Crystal; Space group; System; Method; Result
Bi2I9Tl3; P-3m1; -; HSE06 hybrid DFT; computed band gap 2.38 eV
CdLuPd; P-62m; wavelength: 633, thickness: 10; DFT (PBE); "chroma C* 10; share of sunlight that a flat surface absorbs 35 %; transmittance of daylight through a film 10 nm thick 37 %; width of the hyperbolic range of photon energy 0.00 eV; contrast of the reflectance between polarisations at 633 nm 1 points"
AsSeTh; I4/mmm; -; r2SCAN+rVV10; net magnetic moment 0.00 μB per atom
NaS2Sc; I41/amd; -; r2SCAN meta-GGA; net magnetic moment 0.00 μB per atom